| Formula | Space group | System | Method | Remark | Result |
|---|---|---|---|---|---|
| zinc-blende ZnS(110), with one H2S for each top Zn, a third of them split into SH and H | - | reaction S-H* + WF6 → S-WF5* + HF (first ligand exchange), 1.22 nm² cell | r2SCAN+rVV10 | this method missed its lab check on barriers; the reference surface relaxed to a lower form | ΔE‡ (from the adsorbed state) 0.91 eV; TS energy vs. separated reactants 0.59 eV; E_a,rev (from adsorbed products) 0.91 eV; ΔE‡_overall, largest rise from any state to a subsequent one, desorption step included 0.91 eV |
| P vacancy near the pseudomorphic In0.5Ga0.5P/GaAs(001) interface | - | 0.7 Å into the In0.5Ga0.5P from interface 1, at a site bonded to 3 Ga + 1 In | HSE06 | one site in one model; not converged with the cell's size; this method missed its lab check | effective correlation energy U_eff at charge state 0 0.05 eV; effective correlation energy U_eff at charge state -1 0.59 eV |
| bare CoSi2(111), ending in a Si-Co-Si trilayer | - | ordered monolayer of the carboxylic acid C13H26O2 (R-COOH → RCOO* + ½ H2, R = dodecyl), 5.47 molecules per nm², 2 per cell | r2SCAN+rVV10 on rev-vdW-DF2 geometries | this kind of calculation missed its lab check; such changes were mostly too negative; includes a rearrangement of the surface | work function shift ΔΦ on coating -2.16 eV |
| 2H-MoTe2 (P63/mmc) with Si on 2.08% of the Te sites (5.4×10²⁰ cm⁻³) | - | bulk layered crystal, periodic array of neutral dopants, at the undoped r2SCAN+rVV10 lattice, no spin-orbit coupling | r2SCAN on r2SCAN+rVV10 geometries | not checked against measurements | undoped-host energy of the K conduction-band valley measured from the conduction band minimum 0.139 eV; shift on doping of the K conduction valley relative to the conduction band minimum -0.002 eV; K valley depth below the valence band maximum (undoped host) 0.071 eV; doping-induced change in the energy separation between the valence band maximum and the valence valley at K 0.011 eV |
| amorphous Ga-Zn oxide (Ga:Zn = 1:1) | - | Ga atom (neighbours O at 1.81, 1.82, 1.83 and 1.86 Å; nearest metal Zn at 2.81 Å; 2.29 Å from the defect) at interstitial H (charge +1; as a hydroxyl; nearest metals Ga at 2.3 Å, Ga at 2.3 Å, Zn at 2.4 Å, Ga at 2.7 Å and Zn at 3.0 Å) | r²SCAN | such values missed their lab check; a learned potential made the glass; includes a lasting rearrangement of the glass | ⁷¹Ga NMR quadrupolar coupling parameter C_Q -14.4 MHz; EFG asymmetry parameter η 0.47 |
| Mo | Im-3m | (100) cleavage with Zr replacing Mo atoms at the fracture plane, 2.52 Zr per nm² or 1 per 4 primitive cells of the plane, neutral cell, cut between atomic planes 1.58 Å apart, with Zr on the relaxed surface after cleaving | r²SCAN | r2SCAN probably overstates the clean faces' magnetism | work function φ (of the face with Zr) 3.72 eV |
| V_O–H complex near the m-HfO2(001)/a-SiO2 interface | - | 2.0 Å into the amorphous SiO2 from interface 1 | TASK | one site in one model; a metastable level in HSE06; includes a wider rearrangement of the stack; the same calculation in HSE06 missed its lab check | +1/0 transition energy with respect to the valence-band top of monoclinic HfO2 5.45 eV; 0/-1 transition energy with respect to the valence-band top of monoclinic HfO2 3.71 eV |
| reaction Al(N(CH3)2)2(hfac)* → Al(N(CH3)2)(hfac)* + N(CH3)2* on Al/Cu-terminated η2-CuAl(001) (axes b < c < a) | - | hfac: hexafluoroacetylacetonate | optB88-vdW//rev-vdW-DF2 | this method puts whole depositions too far uphill | reaction energy at infinite separation of the adsorbed species -0.12 eV |
| a-InGaZnO (In:Ga:Zn = 10:1:1) | - | O atom (bonded to 3 In; to 4 In without the defect; 2.97 Å from the defect) at interstitial H (charge +1; as a hydroxyl; nearest metals In at 2.6 Å, In at 2.6 Å, Zn at 2.7 Å, In at 2.8 Å and In at 3.3 Å) | r²SCAN | such values missed their lab check; a learned potential made the glass | C_Q(¹⁷O) 4.88 MHz; EFG asymmetry parameter η 0.17 |
| reaction Mo((CH3)3CN)2(N(CH3)2)2(g) + 2 SiH4(g) → MoSi2(s) + 2 (CH3)3CNH2(g) + 2 CH3NCH2(g) + 3 H2(g) | - | - | rev-vdW-DF2 | this method missed its lab check, putting depositions too far uphill | E_elec(products) − E_elec(reactants) -0.92 eV; Gibbs reaction energy at 200 °C, all gases at 1 bar each -3.45 eV; Gibbs reaction energy at 300 °C, all gases at 1 bar each -3.96 eV; Gibbs reaction energy at 400 °C, all gases at 1 bar each -4.48 eV |
| rutile TiO2 | P42/mnm | Al on Ti's site next to F on O's site, charge +1, spin 1/2, about C1 symmetry, nucleus: O with 2 Ti at 1.90 to 1.99 Å and 1 Al at 1.92 Å, 2.67 Å from the atom with the most spin | r2SCAN on HSE06 geometries | - | integrated spin magnetization in the atom's Voronoi volume 0.032 electrons |
| distorted form of the adsorbate-free c-TaN(100) surface | - | intact adsorbed AsH3, coverage 0.65 per nm² | r2SCAN on r2SCAN+rVV10 geometries | the thin slab distorts; the surface is metastable, as it has a lower form; at best metastable, as a reacted form is lower | post-adsorption work function φ 2.94 eV |
| a-Si2N2O bearing 1.7 NH2, 3.4 OH and 3.4 NH nm⁻², after adsorption of 3.4 HF nm⁻² | - | 1.18 nm² cell | r2SCAN+rVV10 | a rebuilt layer, which a real surface needn't reach; one patch of a glass that a learned potential made; the starting surface has a lower form | avg. Bader partial charge, added H on 1 N 0.42 e; d_H-N (avg.), added H bound to 1 N 1.013 Å |
| hydrogenated amorphous silicon carbonitride (SiCN:H) with 21% H (modelled as Si46N32C26H28) | - | reaction Si-H + H2 → Si-H + H2 of one molecule with one Si-H bond, mean over 3 typical bonds | r2SCAN+rVV10 | barely checked against measurements; the glass is a bond-switching model; this glass's gap and easiest reactions may be those of defects; probably about 0.2 eV too low, to judge by coupled cluster on molecules | TS energy (relative to the isolated molecule and bare glass) 2.49 eV; energy barrier relative to the most stable pre-reaction complex at the bond 2.46 eV |
| a single In adatom on Si(100)-(2×1), with one OH and one H on each dimer, and every OH on the same side of the row | - | - | transition-state theory on HSE06//r2SCAN+rVV10 with r2SCAN+rVV10's prefactor | the same calculation in r2SCAN+rVV10 missed its lab check on barriers; may depend on the cell and k-mesh | rate constant k_hop(25 °C) per path, second easiest direction 99 s⁻¹; rate constant k_hop(100 °C) per path, second easiest direction 11000 s⁻¹; rate constant k_hop(250 °C) per path, second easiest direction 2.2e+06 s⁻¹; rate constant k_hop(400 °C) per path, second easiest direction 4.1e+07 s⁻¹ |
| the aqueous cleavage of the Ge-Si bond of Ge(OH)3-SiH3 (a cluster model of SiGe) by NH2O⁻ | - | 3 further explicit waters, etchant at 1 mol/L, associative path | ωB97M-V/C-PCM//B3LYP-D4 | this method missed its lab check; B3LYP-D4 and ωB97M-V disagree, so the saddle may be misplaced; ωB97M-V's barriers for Ge and SiGe are far above those from measured etch rates | Gibbs free energy of activation ΔG‡ at 25 °C for the greatest climb from the reactants or any previously reached minimum 95.0 kJ/mol; log10 of the pseudo-first-order Eyring rate constant per bond in s⁻¹ at 25 °C and 1 mol/L etchant -3.8 |
| α-quartz SiO2 | P3_221 | Si vacancy defect adjacent to P on the Si site, net spin 1 μB at charge 0 and 0 μB at charge -1, in a metastable form at charge 0 | r²SCAN | this method missed its lab check | charge-state transition level (-1/0) referenced to the VBM 1.79 eV; charge-state transition level (-1/0) under the CBM 4.82 eV |
| amorphous In-Ga-Zn oxide (In:Ga:Zn = 2:1:3) | - | O atom (bonded to 2 In and 2 Zn at 1.94 to 2.47 Å), defect-free, quenched sample 6 | r²SCAN | such values missed their lab check; a learned potential made the glass | C_Q(¹⁷O) -2.84 MHz; EFG asymmetry parameter η 0.68 |
| [Ba(NH3)(H2O)8]²⁺ in aqueous solution | - | capped square antiprismatic, singlet | ωB97M-V/SMD//B3LYP-D4 with no outer waters | - | dipole moment about the center of mass 7.05 D |
| low-density amorphous InGaZnO4 (5.53 g/cm³) | - | In atom (bonded to 5 O; 3.30 Å from the defect) at an O vacancy with one H 2.2 Å away (charge -1; as H on metal; the missing O was bonded to 2 In and 1 Ga; the metals nearest to the vacant site are In at 1.4 Å, In at 1.9 Å, Ga at 2.9 Å, Zn at 3.0 Å and Ga at 3.1 Å) | r²SCAN | such values missed their lab check, which had only other elements; a learned potential made the glass; it may ionize in a larger cell; metals trap two of the electrons, and in HSE06 such forms are almost never as stable as charge +1; the sign means little, as η is near 1 | ¹¹⁵In C_Q -105 MHz; EFG asymmetry parameter η 1 |
| a-In-Zn-O (cation ratio In:Zn = 5:1) | - | O atom (bonded to 3 In and 1 Zn; 2.56 Å from the defect) at an O vacancy holding two H (charge 0; as two H on metals; the missing O was bonded to 3 In; nearest metals In at 2.0 Å, In at 2.1 Å, In at 2.2 Å, In at 3.3 Å and Zn at 3.3 Å) | HSE06 on r2SCAN geometries | such values missed their lab check; a learned potential made the glass | C_Q(¹⁷O) -2.12 MHz |
| reaction Hf(CH3O)(MeCp)2(CH3)(g) + SiH2Cl2(g) → HfSi(s) + 2 cyclo[C(CH2)CHCHCHCH](g) + HCHO(g) + H2(g) + CH4(g) + 2 HCl(g) | - | - | r2SCAN+rVV10//rev-vdW-DF2 | this method missed its lab check, putting depositions too far uphill | E_elec(products) − E_elec(reactants) 7.21 eV; Gibbs reaction energy at 200 °C, all gases at 1 bar each 3.46 eV; Gibbs reaction energy at 300 °C, all gases at 1 bar each 2.78 eV; Gibbs reaction energy at 400 °C, all gases at 1 bar each 2.10 eV |
| WSi2 | I4/mmm | H interstitial, most stable site, H next to 2 Si and 2 W | r²SCAN | - | q_Bader(H) -0.63 e; QTAIM atomic basin volume of H 3.8 Å^3 |
| a-InGaZnO (In:Ga:Zn = 1:1:2) | - | O atom (bonded to 1 In, 1 Ga and 1 Zn; 3.18 Å from the defect) at an O vacancy holding two H (charge +2; as one H on metal and a hydroxyl; the missing O was bonded to 1 Ga and 2 Zn; nearest metals Ga at 1.9 Å, Zn at 2.0 Å, Zn at 2.5 Å, Ga at 3.3 Å and Zn at 3.4 Å) | r²SCAN | not checked against measurements; a learned potential made the glass; without the cell's charged background, about 0.2 eV higher per unit of positive charge; with the core hole its sign may differ | initial-state O 1s core-level shift (CLS) from the mean O binding energy in the defect-free film 0.10 eV; initial-state O 1s core-level binding energy shift relative to the same atom in the defect-free structure 0.15 eV |
| Ge | Fd-3m | cleavage through a sheet of Si on Ge sites in the (100) plane, 1.55 Si per nm² or 1 per 4 primitive cells of the plane, neutral cell, cut between atomic planes 1.42 Å apart | PBEsol on rescaled r2SCAN geometries | not checked against measurements; may be of another magnetic state; the clean faces are a reconstruction, which may need heat to form | change in relaxed ideal work of fracture per Si atom (energy at the new surface minus that in the bulk, negative if embrittling) 0.21 eV; relative shift of the relaxed separation work from the pure-crystal value 2.8 %; relaxed W_sep (total for the two surfaces) 1.989 J/m² |
| BH2 on B-precovered Ru(10-15) (11.8 B/nm²) | - | 1.35 nm² cell | rev-vdW-DF2 | this method missed its lab check on clean surfaces | energy of formation from BH3(g) and H2(g) -2.31 eV; adsorption energy difference from the bare surface (positive if weaker) 0.40 eV |
| ordered GeSe0.75S0.25 | P-1 | Mo interstitial, an ordered alloy | HSE06 | - | d_min(Mo–S), q = +3 2.42 Å; d_min(Mo–S), q = +2 2.40 Å; d_min(Mo–Ge), q = 0 2.37 Å; d_min(Mo–Ge), q = -2 2.46 Å |
| adsorbed Al monomer on Au(111) stretched biaxially by 3% | - | - | PBEsol | not checked against measurements; the adatom is metastable, as it's lower once it enters or rearranges the surface | adatom migration barrier for hopping in the most favourable direction 0.121 eV; adatom–substrate atom exchange barrier 0.140 eV |
| reaction Rh(acac)(cod)* → Rh(acac)* + cod* on Rh(211) precovered with 1.1 acac per nm² | - | 1.78 nm² cell, acac: acetylacetonate, cod: 1,5-cyclooctadiene | optB88-vdW//rev-vdW-DF2 | the same calculation in rev-vdW-DF2 missed its lab check on clean surfaces' barriers; the barrier may be far too high, as the path may not begin at the reactant's lowest pose; close to its periodic image, so may depend on the cell's size; DFT didn't follow the whole path | activation energy (E_a) relative to the adsorbed reactant state 1.03 eV; apparent activation energy relative to the gas-phase reactant -2.53 eV |
| amorphous Ga-Zn oxide (Ga:Zn = 1:2) | - | Ga atom (bonded to 4 O; 2.53 Å from the defect) at an O vacancy holding two H (charge +2; as one H on metal and a hydroxyl; the missing O was bonded to 1 Ga and 3 Zn; nearest metals Zn at 1.7 Å, Zn at 2.0 Å, Zn at 2.9 Å, Ga at 3.0 Å and Zn at 3.1 Å) | LAK on r2SCAN geometries | such values missed their lab check; a learned potential made the glass; includes a lasting rearrangement of the glass | ⁷¹Ga NMR quadrupolar coupling parameter C_Q 19.5 MHz |
| amorphous Ga2O3 | - | Ga atom (bonded to 5 O; 3.52 Å from the defect) at an O vacancy with one H 3.0 Å away (charge -1; as H on metal; the missing O was bonded to 3 Ga; the metals nearest to the vacant site are Ga at 1.0 Å, Ga at 1.8 Å, Ga at 2.5 Å, Ga at 3.0 Å and Ga at 3.2 Å) | r²SCAN | not checked against measurements; a learned potential made the glass; metals trap two of the electrons; includes a lasting rearrangement of the glass; without the cell's charged background, about 0.2 eV higher per unit of positive charge; with the core hole its sign may differ | initial-state Ga 1s core-level shift (CLS) from the mean Ga binding energy in the defect-free film -0.26 eV; initial-state Ga 1s core-level binding energy shift relative to the same atom in the defect-free structure -0.28 eV |
| a-InGaZnO (In:Ga:Zn = 1:3:2) | - | O atom (bonded to 2 Ga and 1 Zn; 3.83 Å from the defect) at an O vacancy with one H 3.9 Å away (charge -1; as H on metal; the missing O was bonded to 1 Ga and 3 Zn; the metals nearest to the vacant site are Ga at 1.6 Å, Zn at 1.6 Å, Ga at 2.0 Å, Ga at 3.2 Å and Ga at 3.3 Å) | r²SCAN | not checked against measurements; a learned potential made the glass; it may ionize in a larger cell; metals trap two of the electrons, and in HSE06 such forms are almost never as stable as charge +1; without the cell's charged background, about 0.2 eV higher per unit of positive charge; with the core hole its sign may differ | initial-state O 1s core-level shift (CLS) from the mean O binding energy in the defect-free film -0.32 eV; initial-state O 1s core-level binding energy shift relative to the same atom in the defect-free structure -0.11 eV |